{"formula": "K2PbZrSe4", "sg": "P2/m", "case": "Rb substituting for K (site 1 of 2), 1 in 8", "xc": "HSE", "remark": "doubtful: it includes the strain energy of another functional's geometry", "substitution energy [eV]": 0.0}
{"formula": "Hf2Zr2S7Te", "sg": "Pm", "case": "Cl substituting for S (site 3 of 7), 1 in 14", "xc": "LDA", "remark": "doubtful: it includes the strain energy of another functional's geometry", "substitution energy [eV]": -0.4}
{"formula": "Ca3Ir4Si4", "sg": "I-42m, No. 121", "case": "Cu_{Ir}, site fraction 1/12", "xc": "GGA-PBEsol", "substitution energy [eV]": 1.1}
{"formula": "Cu3AsS4", "sg": "P-43m, No. 215", "case": "Zn_{As}, site fraction 1/8", "xc": "MACE-MPA-0 (machine-learned potential)", "substitution energy [eV]": -1.2}
{"formula": "Ti5NbC3", "sg": "C2/m", "case": "Mg substituting for Ti (site 2 of 4), 1 in 20", "xc": "r²SCAN+SOC", "remark": "doubtful: it includes the strain energy of another functional's geometry", "substitution energy [eV]": 2.1}
{"formula": "Ba2CdSe3", "sg": "Pnma, No. 62", "case": "Ga_{Cd}, site fraction 1/8", "xc": "r²SCAN+rVV10", "remark": "doubtful", "substitution energy [eV]": 0.8}
{"formula": "zinc-blende SiC", "case": "vanadium on the Si site, site fraction 1/27", "xc": "MACE-MPA-0 (machine-learned potential)", "substitution energy [eV]": 2.1}
{"formula": "Mg2C3", "sg": "Pnnm", "case": "Ni substituting for C (2-fold site), 1 in 24", "xc": "vdW-DF2", "remark": "doubtful: it includes the strain energy of another functional's geometry", "substitution energy [eV]": 2.9}
{"formula": "Bi2Al4O9", "sg": "Pbam", "case": "H substituting for O (site 3 of 4), 1 in 18", "xc": "HSE", "remark": "doubtful: it includes the strain energy of another functional's geometry", "substitution energy [eV]": 6.1}
{"formula": "Ga8Te3Se4S", "sg": "P1, No. 1", "case": "Bi_{Se} (site 3 of 4), site fraction 1/8", "xc": "HSE06+D3(BJ)", "remark": "doubtful: it includes the strain energy of another functional's geometry", "substitution energy [eV]": 2.4}
{"formula": "BaAu4In6", "sg": "P-6m2, No. 187", "case": "Pb_{In} (11-fold site), site fraction 1/18", "xc": "r²SCAN", "substitution energy [eV]": 0.5}
{"formula": "LaCoGe3", "sg": "I4mm, No. 107", "case": "In_{Ge} (5-fold site), site fraction 1/15", "xc": "HSE", "substitution energy [eV]": 0.7}
{"formula": "delafossite CuInO2", "case": "P_{O}, site fraction 1/14", "xc": "LDA", "remark": "doubtful: it includes the strain energy of another functional's geometry", "substitution energy [eV]": 4.9}
{"formula": "K3LaBr6", "sg": "R-3, No. 148", "case": "Na_{K} (site 1 of 2), site fraction 1/12", "xc": "GGA-PBEsol", "substitution energy [eV]": 0.5}
{"formula": "Mg5Zn", "sg": "Pmmm, No. 47", "case": "Ag_{Zn}, site fraction 1/12", "xc": "optB88-vdW", "remark": "doubtful: it includes the strain energy of another functional's geometry", "substitution energy [eV]": -0.2}
{"formula": "orthorhombic CaF2", "case": "Ti_{Ca}, site fraction 1/8", "xc": "GGA-PBEsol", "substitution energy [eV]": 4.1}
{"formula": "La7RuPt4", "sg": "Cm", "case": "Au substituting for Pt (site 4 of 4), 1 in 12", "xc": "GGA-PBEsol", "substitution energy [eV]": 0.8}
{"formula": "CsReF8", "sg": "P4/nmm, No. 129", "case": "K_{Cs}, site fraction 1/4", "xc": "HSE", "substitution energy [eV]": 0.3}
{"formula": "Zr3AlN2", "sg": "P63/mmc, No. 194", "case": "Nb_{Zr} (6-fold site), site fraction 1/24", "xc": "r²SCAN", "substitution energy [eV]": 1.6}
{"formula": "Ti3Ga2O", "sg": "P4132, No. 213", "case": "Al_{Ga}, site fraction 1/8", "xc": "OFR2", "remark": "doubtful: it includes the strain energy of another functional's geometry", "substitution energy [eV]": 0.0}
{"formula": "ε-FeSi-type NiSi", "case": "Cu_{Ni}, site fraction 1/16", "xc": "rMS-RPBEl", "remark": "doubtful: it includes the strain energy of another functional's geometry", "substitution energy [eV]": 1.6}
{"formula": "Hf2Si", "sg": "I4/mcm, No. 140", "case": "Pb_{Hf}, site fraction 1/16", "xc": "rev-vdW-DF2", "remark": "doubtful: it includes the strain energy of another functional's geometry", "substitution energy [eV]": 2.4}
{"formula": "La3InO6", "sg": "Cmc21", "case": "P substituting for O (site 4 of 4), 1 in 24", "xc": "r²SCAN+D3(BJ)-ATM", "remark": "doubtful: it includes the strain energy of another functional's geometry", "substitution energy [eV]": 5.7}
{"formula": "Co6SiGe2", "sg": "P-62m, No. 189", "case": "Al_{Ge}, site fraction 1/6", "xc": "r²SCAN+rVV10", "remark": "doubtful: it includes the strain energy of another functional's geometry", "substitution energy [eV]": -0.6}